Computed values

## KNiO2 [P-3m1]
r2SCAN+U results
density: 3.35 g/cm³

## TmAgSn [F-43m]
r2SCAN+rVV10 results
remark: 4f moments left out
magnetic moment: 0.00 μB/atom